Calculated properties

[r2SCAN+rVV10] amorphous (SiO2)0.67(ZrO2)0.249(B2O3)0.081 (remark: a learned potential made the glass): ρ = 2.846 g/cm³, Young's modulus = 65.223 GPa, cation coordination number (mean) = 4.221, average nearest-neighbor bond length = 1.725 Å, formation energy per atom (E_form) = -3.037 eV/atom
[r2SCAN+rVV10] amorphous (Nb2O5)0.339(Ta2O5)0.236(TiO2)0.425 (remark: a learned potential made the glass): ρ = 5.18 g/cm³